- CaAlBSnO6 (#146): DFT (PBEsol) (remark: doubtful) harmonic average of the effective mass of holes over crystal directions 1.708 m₀